First-principles data

When Ta3N2 [C2/m] is calculated with r2SCAN meta-GGA, the theoretical density is 15.51 g cm⁻³, the crystal binding energy relative to isolated atoms is 7.65 eV per atom and the electronic density of states at the Fermi level N(EF) is 0.542 per eV per atom.

We ran r²SCAN+U on BaCuFeO3 [Pna2_1, no. 33] and found that its theoretical density is 4.63 g cm⁻³ and its formation energy ΔEcp relative to the most competing phases is 87 meV atom⁻¹.

When FeO [C2/c, no. 15] is calculated with r²SCAN+U, the theoretical density is 5.79 g cm⁻³ and the formation energy ΔEcp relative to the most competing phases is 10 meV atom⁻¹. When FeO (wüstite, Fm-3m) is measured, the density is 5.745 g/cm³ (actual composition about Fe0.95O).

When Te2SO3 [P21] is calculated with r²SCAN+rVV10, the theoretical density is 4.77 g cm⁻³, the formation energy ΔEcp relative to the most competing phases is 46 meV atom⁻¹ and the crystal binding energy relative to isolated atoms is 3.63 eV per atom.

We ran r2SCAN meta-GGA on Be4SiO3N2 [Cmc2_1, no. 36] and found that its theoretical density is 3.07 g cm⁻³, its formation energy ΔEcp relative to the most competing phases is 35 meV atom⁻¹ and its crystal binding energy relative to isolated atoms is 6.11 eV per atom.

When Ca3Fe4Sn13 [Pm-3n] is calculated with r2SCAN meta-GGA, the theoretical density is 6.78 g cm⁻³, the formation energy ΔEcp relative to the most competing phases is 157 meV atom⁻¹, the crystal binding energy relative to isolated atoms is 3.45 eV per atom and the electronic density of states at the Fermi level N(EF) is 0.49 per eV per atom.

We ran r2SCAN meta-GGA on Ca5Zr3Ge6SiTeO28 [P1, no. 1] and found that its theoretical density is 5.28 g cm⁻³, its formation energy ΔEcp relative to the most competing phases is 22 meV atom⁻¹ and its crystal binding energy relative to isolated atoms is 5.74 eV per atom.

We ran r2SCAN meta-GGA on GaSiO2(BO3) [P21/c] and found that its theoretical density is 3.27 g cm⁻³, its formation energy ΔEcp relative to the most competing phases is 80 meV atom⁻¹ and its crystal binding energy relative to isolated atoms is 6.01 eV per atom.

We ran r2SCAN meta-GGA on Ba2NiGe2P5 [P4/nmm, no. 129] and found that its theoretical density is 4.77 g cm⁻³, its formation energy ΔEcp relative to the most competing phases is 367 meV atom⁻¹, its crystal binding energy relative to isolated atoms is 3.70 eV per atom and its electronic density of states at the Fermi level N(EF) is 0.50 per eV per atom.

When DyZr3N2 [R-3m, no. 166] is calculated with r2SCAN meta-GGA, the theoretical density is 7.36 g cm⁻³, the formation energy ΔEcp relative to the most competing phases is 102 meV atom⁻¹ and the electronic density of states at the Fermi level N(EF) is 0.51 per eV per atom.

We ran r2SCAN meta-GGA on Cd4BeO5 [P-42_1m, no. 113] and found that its theoretical density is 7.50 g cm⁻³, its formation energy ΔEcp relative to the most competing phases is 36 meV atom⁻¹, its crystal binding energy relative to isolated atoms is 3.79 eV per atom and its electronic density of states at the Fermi level N(EF) is 0.02 per eV per atom.

We ran r2SCAN meta-GGA on MnRhAl2 [P4/mmm] and found that its theoretical density is 6.56 g cm⁻³, its crystal binding energy relative to isolated atoms is 4.67 eV per atom and its electronic density of states at the Fermi level N(EF) is 0.322 per eV per atom.

We ran r2SCAN meta-GGA on ScMo2N3 [P1, no. 1] (no spin) and found that its theoretical density is 6.97 g cm⁻³, its crystal binding energy relative to isolated atoms is 5.98 eV per atom and its electronic density of states at the Fermi level N(EF) is 0.246 per eV per atom.

We ran r2SCAN meta-GGA on TiCr2In [Pmma, no. 51] and found that its theoretical density is 6.80 g cm⁻³, its formation energy ΔEcp relative to the most competing phases is 93 meV atom⁻¹, its crystal binding energy relative to isolated atoms is 3.55 eV per atom and its electronic density of states at the Fermi level N(EF) is 0.34 per eV per atom.

We ran r2SCAN meta-GGA on K2Ba2GaGe2 [Pmmn] and found that its theoretical density is 3.32 g cm⁻³, its formation energy ΔEcp relative to the most competing phases is 22 meV atom⁻¹, its crystal binding energy relative to isolated atoms is 2.80 eV per atom and its electronic density of states at the Fermi level N(EF) is 0.42 per eV per atom.

We ran r²SCAN+rVV10 on TcCCl7 [P-1, no. 2] and found that its theoretical density is 2.81 g cm⁻³, its formation energy ΔEcp relative to the most competing phases is 59 meV atom⁻¹, its crystal binding energy relative to isolated atoms is 3.27 eV per atom and its electronic density of states at the Fermi level N(EF) is 0.29 per eV per atom.

We ran r²SCAN+U on Ti2Ge2O5 [P-4m2, no. 115] and found that its theoretical density is 4.53 g cm⁻³, its formation energy ΔEcp relative to the most competing phases is 47 meV atom⁻¹ and its electronic density of states at the Fermi level N(EF) is 0.01 per eV per atom.

When ZnBe2Si3N6 [C2, no. 5] is calculated with r2SCAN meta-GGA, the theoretical density is 3.89 g cm⁻³, the formation energy ΔEcp relative to the most competing phases is 62 meV atom⁻¹ and the crystal binding energy relative to isolated atoms is 5.51 eV per atom.

We ran r2SCAN meta-GGA on GeNbO [P2_1/c, no. 14] and found that its theoretical density is 7.00 g cm⁻³, its formation energy ΔEcp relative to the most competing phases is 82 meV atom⁻¹, its crystal binding energy relative to isolated atoms is 5.86 eV per atom and its electronic density of states at the Fermi level N(EF) is 0.34 per eV per atom.

When Ge [I-42d] is calculated with r2SCAN meta-GGA, the theoretical density is 6.20 g cm⁻³, the formation energy ΔEcp relative to the most competing phases is 453 meV atom⁻¹, the crystal binding energy relative to isolated atoms is 3.43 eV per atom and the electronic density of states at the Fermi level N(EF) is 0.36 per eV per atom. In experiments on Ge (Fd-3m), the cohesive energy is 3.9 eV per atom (sublimation energy). In experiments on Ge (α, Fd-3m), the density is 5.32 g/cm³.

When Tl6Ba6Hf4IrTa7O36 [R-3m] is calculated with r2SCAN meta-GGA, the theoretical density is 9.44 g cm⁻³ and the crystal binding energy relative to isolated atoms is 6.46 eV per atom.

We ran r2SCAN meta-GGA on MgZrN2 [Pmmn, no. 59] and found that its theoretical density is 5.21 g cm⁻³ and its crystal binding energy relative to isolated atoms is 5.85 eV per atom.

When MgAuInSe2 [P-3, no. 147] is calculated with r²SCAN+rVV10, the theoretical density is 7.13 g cm⁻³, the formation energy ΔEcp relative to the most competing phases is 75 meV atom⁻¹, the crystal binding energy relative to isolated atoms is 3.52 eV per atom and the electronic density of states at the Fermi level N(EF) is 0.14 per eV per atom.

We ran r2SCAN meta-GGA on La4Zn5P [Cmcm, no. 63] and found that its theoretical density is 5.93 g cm⁻³, its formation energy ΔEcp relative to the most competing phases is 49 meV atom⁻¹, its crystal binding energy relative to isolated atoms is 3.27 eV per atom and its electronic density of states at the Fermi level N(EF) is 0.92 per eV per atom.

We ran r2SCAN meta-GGA on Ba2SmMgN3 [Cm, no. 8] and found that its theoretical density is 5.63 g cm⁻³, its formation energy ΔEcp relative to the most competing phases is 100 meV atom⁻¹ and its electronic density of states at the Fermi level N(EF) is 0.23 per eV per atom.

When AlVO4-type AlPO4 is calculated with r2SCAN meta-GGA, the theoretical density is 3.30 g cm⁻³, the formation energy ΔEcp relative to the most competing phases is 39 meV atom⁻¹ and the crystal binding energy relative to isolated atoms is 5.88 eV per atom. Measurements on AlPO4 (berlinite, P3121) find a density of 2.62 g/cm³ (298 K).

When Fe2ZrS7 [Pmn2_1, no. 31] is calculated with r²SCAN+rVV10, the theoretical density is 4.30 g cm⁻³, the formation energy ΔEcp relative to the most competing phases is 44 meV atom⁻¹ and the crystal binding energy relative to isolated atoms is 4.61 eV per atom.

We ran r2SCAN meta-GGA on Gd2TaO5 [P6_3/mmc, no. 194] and found that its theoretical density is 7.73 g cm⁻³, its formation energy ΔEcp relative to the most competing phases is 306 meV atom⁻¹, its crystal binding energy relative to isolated atoms is 6.99 eV per atom and its electronic density of states at the Fermi level N(EF) is 0.09 per eV per atom.

When La2NiSnS6 [P21/c] is calculated with r²SCAN+rVV10, the theoretical density is 5.23 g cm⁻³, the formation energy ΔEcp relative to the most competing phases is 45 meV atom⁻¹ and the crystal binding energy relative to isolated atoms is 5.04 eV per atom.

We ran r²SCAN+U on CuCo2O4 [I41/amd] and found that its theoretical density is 6.31 g cm⁻³ and its formation energy ΔEcp relative to the most competing phases is 2 meV atom⁻¹.

When BaRe4O12 [Im-3m, no. 229] is calculated with r2SCAN meta-GGA, the theoretical density is 8.00 g cm⁻³, the formation energy ΔEcp relative to the most competing phases is 87 meV atom⁻¹, the crystal binding energy relative to isolated atoms is 5.82 eV per atom and the electronic density of states at the Fermi level N(EF) is 0.23 per eV per atom.

When ZrTiO3 [Cc, no. 9] is calculated with r²SCAN+U, the theoretical density is 5.13 g cm⁻³ and the formation energy ΔEcp relative to the most competing phases is 58 meV atom⁻¹.